{"formula": "Zr6AlSn", "sg": "P4/mmm, No. 123", "xc": "DFT (r2SCAN)", "σ_abs/V for a small spherical nanoparticle in water at λ = 400–700 nm [μm²/μm³]": 14, "σ_abs/V for a small spherical nanoparticle in water at λ = 700–1350 nm [μm²/μm³]": 4.5}
{"formula": "Ta6NbIr", "sg": "Cmmm, No. 65", "xc": "DFT (r2SCAN)", "stiffness coefficient c44 [GPa]": 63.0, "stiffness coefficient c55 [GPa]": 56.9, "stiffness coefficient c66 [GPa]": 47.9}
{"formula": "NaCd2InO4", "sg": "I-42m, No. 121", "xc": "hybrid DFT (HSE06)", "calculated smallest valence-to-conduction band separation at the same k-point [eV]": 1.98, "calculated SOC-corrected band gap [eV]": 1.97}
{"formula": "Au5Sb", "sg": "P4/mmm, No. 123", "xc": "DFT (r2SCAN)", "worst-axis resistivity scaling figure of merit ρ0 × λ [×10⁻¹⁶ Ω m²]": 15.6}
{"formula": "Ba2Sr4Bi3F2", "sg": "I4/mmm, No. 139", "xc": "r2SCAN+rVV10", "total spin moment M_spin with spin–orbit coupling (SOC) [μB per formula unit]": 0.79}
{"formula": "Tl3InSe2", "sg": "C2/m, No. 12", "xc": "r2SCAN+rVV10", "worst-axis resistivity scaling figure of merit ρ0 × λ [×10⁻¹⁶ Ω m²]": 97.6}
{"formula": "CsInHfF6", "sg": "P312, No. 149", "xc": "DFT (r2SCAN)", "NN Hf–F separation [Å]": 2.01, "NN In–F separation [Å]": 2.72, "NN Cs–F separation [Å]": 3.04}
{"formula": "magnesium tetraphosphide (MgP4)", "sg": "P2_1/c, No. 14", "xc": "DFT (r2SCAN)", "stiffness coefficient c11 [GPa]": 101, "stiffness coefficient c12 [GPa]": 40.8, "stiffness coefficient c13 [GPa]": 36.7, "stiffness coefficient c22 [GPa]": 107, "stiffness coefficient c23 [GPa]": 40.1, "stiffness coefficient c33 [GPa]": 135}
{"formula": "magnesium titanate perovskite", "sg": "Pnma, No. 62", "xc": "DFT (r2SCAN)", "modulus of the titanium nuclear quadrupole coupling e²Qq/h [MHz]": 12.5, "maximum titanium nuclear quadrupole resonance (NQR) frequency [MHz]": 2.66}
{"formula": "Ti3PSe3", "sg": "I4_132, No. 214", "xc": "DFT (r2SCAN)", "calculated electronic band gap [eV]": 0.00}
{"formula": "zinc hexafluorotitanate (ZnTiF6)", "sg": "R-3, No. 148", "xc": "r2SCAN shifted to the HSE06 gap", "static refractive index n(0)": 1.56, "optical permittivity ε_opt": 2.45, "refractive index at a wavelength of 589 nm": 1.58, "static electronic birefringence": 0.006, "Δn at 589 nm": 0.006, "V-number": 48}
{"formula": "Y12Co5Te", "sg": "Immm, No. 71", "xc": "DFT (r2SCAN)", "total spin moment M_spin with spin–orbit coupling (SOC) [μB per formula unit]": 1.63}